DFT results

Within DFT-PBEsol, Ga2AlInO6 (R3, #146) is found to have an enthalpy of mixing ΔH_mix from the R-3 end members GaAlO3 and GaInO3 of 24.52 meV per atom.
Ga4AlIn3O12 (R3, #146) was studied in DFT (LDA) (remark: doubtful: it includes the strain energy of another functional's geometry), where its enthalpy of mixing ΔH_mix from the R-3 end members GaAlO3 and GaInO3 equals 24.53 meV per atom.